First-principles data

crystal & method & remark & distance to the nearest N atom (at its lowest site) [Å] & height above the clean surface's outermost atom (at its lowest site) [Å] & Bader charge (at its lowest site) [e] & magnitude of its Hirshfeld spin moment (at its lowest site) [μB] \\
\hline
Co/GaN(10$\bar{1}$0) (single adatom, bare surface) & r2SCAN+rVV10 & functionals disagree on its spin & 1.92 & 1.52 & 0.36 & 2.65 \\
one iridium atom adsorbed on the bare (0001) face of β-phase Si$_{3}$N$_{4}$ & r2SCAN+rVV10 & the surface is metastable, as it has a lower form & 2.00 & 0.23 & 0.06 & 0.75 \\
Mn/TiN(100) (single adatom, bare surface) & r2SCAN+rVV10 & - & 2.01 & 1.98 & 0.09 & 4.77 \\